Compound  Space group  Case  Method  Remark  Result
Fe3Pt  -  (111) film, about 9 Å thick, with Cu for the outermost Fe  PBE  -  work function 4.69 eV
Cs2LiInCl6  Fm-3m  -  PBEsol  -  maximum zone-centre phonon frequency ω_max of the modelled cell 277.6 cm-1
Ga2SbBi  R3m  neutral Bi vacancy, 28-atom cell  PBE  -  mean outward relaxation of the nearest neighbours around the defect -0.411 Å; maximum host-atom displacement 0.758 Å
Ba2TiTaO6  P4/mmm  neutral titanium self-interstitial, 30-atom cell  PBE  -  maximum host-atom displacement 0.455 Å
CdZn2S2Se  P3m1  neutral selenium monovacancy, 24-atom cell  PBEsol  -  calculated maximum gap around the Fermi energy 1.238 eV; calculated HOMO-LUMO energy gap ΔEHL 1.238 eV
CoAg  P-6m2  (11-20) surface, 6.8 Å film  CHGNet 0.3.0 (machine-learned potential)  -  surface energy σ 0.68 J m⁻²
yttrium disilicide  P6/mmm  -  PW91  -  density of electronic states g(E) within roughly 0.4 eV on either side of the Fermi level 0.522 states/eV per atom
MoP  P-6m2  (11-20) surface, 8.0 Å film  PBEsol  -  work function 4.60 eV
TiPtSi2  Pmn2_1  (100) surface plane, 5.3 Å film  PBEsol  -  calculated band gap 0.00 eV
4H-tin disulfide  P6_3mc  -  MACE-MPA-0+D3(BJ) (machine-learned potential)  -  mean atomic volume 22.2 A^3/atom
GaAl4AsP4  I-4  -  PBE+D3(BJ)  doubtful: it includes the strain energy of another functional's geometry  mixing energy relative to GaAl4As5 and GaAl4P5 in the I-4 structure 4.924 meV/atom
WMoS2Se2  Pm  -  SevenNet-l3i5+D3(BJ) (machine-learned potential)  -  formation enthalpy -0.80 eV/atom
BST50  R3m  neutral titanium monovacancy (site 2 of 2), 30-atom cell  PBE  -  mean outward relaxation of the nearest neighbours around the defect 0.327 Å; maximum host-atom displacement 0.407 Å
Cd2HgS2Se  Cm  -  PBE  doubtful: it includes the strain energy of another functional's geometry  formation enthalpy -0.52 eV/atom
SnMgO2  P2_1/m  neutral oxygen monovacancy (next to 3 Mg and 1 Sn), 32-atom cell  PBE0  -  calculated HOMO-LUMO energy gap ΔEHL 1.719 eV
In4GaAs2Sb3  Cm  -  SevenNet-0+D3(BJ) (machine-learned potential)  -  lowest ω_opt(Γ) (< 0 if imaginary) 38.33 cm-1
CuPt-ordered InAlP2  R3m  (11-20) surface, 6.0 Å film  MACE-MPA-0+D3(BJ) (machine-learned potential)  -  surface energy σ 0.91 J m⁻²
GeSiN2O  P2_1  (100) surface plane, 19.2 Å film  r2SCAN+rVV10  -  E_vac − E_CBM 3.48 eV
C15 Laves phase BaPd2  -  neutral palladium monovacancy, 24-atom cell, Pd-rich  PET-OMat-S (machine-learned potential)  -  E_f 1.41 eV
MnAu4  I4/m  -  PBEsol  -  mean atomic volume 16.4 A^3/atom
Sb4S3Te3  Cm  isolated sheet, 2 layers  PBE+D3(BJ)  doubtful  E_vac − E_CBM 5.33 eV
Fe2Co3PtNi2  Pmmm  -  MACE-MPA-0 (machine-learned potential)  -  formation enthalpy -0.08 eV/atom
Zr3TiSe8  Pmm2  -  vdW-DF-C09  doubtful: it includes the strain energy of another functional's geometry  formation enthalpy -1.23 eV/atom
VMoS2Se2  P-6m2  -  PBE+D3(BJ)  -  unit-cell edge length a 3.208 Å; c-axis length 12.24 Å